Simulation summary

gaseous BMe2Ph, name: dimethyl(phenyl)borane
functional: G0W0@ωB97X-D3(BJ)//ωB97X-D3(BJ)
remark: not checked against measurements
binding energy of occupied level 15 (counted from the highest, with levels of like energy grouped): 21.9 eV
binding energy of occupied level 16 (counted from the highest, with levels of like energy grouped): 22.7 eV
binding energy of occupied level 17 (counted from the highest, with levels of like energy grouped): 23.5 eV
binding energy of occupied level 18 (counted from the highest, with levels of like energy grouped): 26.3 eV